With optB88-vdW, we obtain for Cu2GeS3 in Imm2 ([001] axis strained by +2.4%, remaining dimensions unchanged) an electronic density of states near the Fermi level (within about 0.2 eV) of 0.092 states/eV per atom. Calculations on the Ru-Ni-Ag-Al compound RuNi2AgAl4 in P4/mmm with hybrid DFT (HSE06) yield an electronic density of states near the Fermi level (within about 0.2 eV) of 0.372 states/eV per atom. With DFT (r2SCAN), we obtain for Bi-I (+1.6% isotropic strain within the (11-20) plane) an electronic density of states near the Fermi level (within about 0.2 eV) of 0.082 states/eV per atom, a ΔE vs. the undeformed cell of 2.845 meV atom⁻¹ and a mean biaxial stress (tension positive) of 0.782 GPa. Calculations on RuCuAl2 in Cmmm with DFT (LDA) yield an electronic density of states near the Fermi level (within about 0.2 eV) of 0.358 states/eV per atom. Calculations on the Sr-Ag-Ga compound SrAg3Ga2 in P6/mmm with SCAN yield an electronic density of states near the Fermi level (within about 0.2 eV) of 0.459 states/eV per atom. With DFT (r2SCAN), we obtain for the Mo-Ni compound MoNi2 in Immm (constrained to the MoPt2 lattice) an electronic density of states near the Fermi level (within about 0.2 eV) of 0.913 states/eV per atom and an average Fermi velocity of 3.226 10⁵ m/s. With DFT-PBEsol, we obtain for CaCuGe (calcium copper germanide) in P-6m2 (constrained to the SrCuGe lattice) an electronic density of states near the Fermi level (within about 0.2 eV) of 0.524 states/eV per atom, an average Fermi velocity of 5.735 10⁵ m/s, an isotropically averaged Drude plasma energy of 5.026 eV, an in-plane Drude plasma frequency of 5.768 eV, an intraband plasma frequency ωp (E ∥ c) of 3.037 eV and a ρ × λ (directional average) of 13.92 10⁻¹⁶ Ω m². With DFT (r2SCAN), we obtain for LuAuF6 in R-3 (remark: doubtful: it relaxed to a cell whose proportions differ from the given one's by over 8%) an electronic density of states near the Fermi level (within about 0.2 eV) of 1.050 states/eV per atom.